Simulation summary

We ran G0W0 from r²SCAN on cubic GaZr₄Se₈ (F4̄3m) and found that its narrowing of the bands at the Fermi level by G0W0 from r2SCAN is -3 %, its occupied bandwidth by G0W0 from r2SCAN is 6.29 eV and its quasiparticle weight Z at the Fermi level by G0W0 from r2SCAN is 0.635.
We ran DFT (r2SCAN) on hexagonal V₂SiC (P6₃/mmc) and found that its density is 5.27 g/cm³, its energy above competing phases is 41 meV/atom, its cohesive energy is 5.98 eV/atom and its states at Fermi level is 0.47 per eV per atom.
When ThCr2B6 (Immm) is calculated with DFT (r2SCAN), the width of the hyperbolic range of photon energy is 0.00 eV, the chroma C* is 5, the lightness L* is 77.9, the redness a* is 0.00, the yellowness b* is 5 and the least plasma energy over polarisations is 3.04 eV.
We ran G0W0 from r²SCAN, with spin-orbit coupling where it matters, at 300 K on cubic KMgBO₃ (P2₁3) and found that its density-of-states mass of the holes by G0W0 is 18.14 mₑ.
We ran DFT (r2SCAN) on rhombohedral Ti₃Ru₄Si (112̄0) (R3̄m) and found that its surface energy is 2.78 J/m².
We ran DFT (PBEsol) on full-Heusler Ni₂HfSn (Fm3̄m) and found that its density is 11.56 g/cm³, its energy above competing phases is 45 meV/atom and its states at Fermi level is 0.50 per eV per atom. Experimentally, it has a density of 11.35 g/cm³ (AlCu2Mn type, powder, X-ray density).
We ran DFT (r2SCAN) on cubic OsSe₂ (110) (Pa3̄) and found that its surface energy is 1.49 J/m².
We ran strained cells' stresses (r²SCAN) on SrP (P-62m) and found that its longitudinal modulus, as AMSET was given it is 87 GPa.